Computed values

LAK on r2SCAN geometries predicts that an O atom (bonded to 1 In, 1 Ga and 1 Zn; 3.90 Å from the defect) at an O vacancy holding one H (charge +1; as H on metal; the missing O was bonded to 3 In; nearest metals In at 2.0 Å, In at 2.1 Å, In at 2.3 Å, Zn at 3.1 Å and In at 3.1 Å) in a-InGaZnO4 (remark: such values missed their lab check; a learned potential made the glass) has a ¹⁷O quadrupole coupling constant (C_Q) of 3.97 MHz.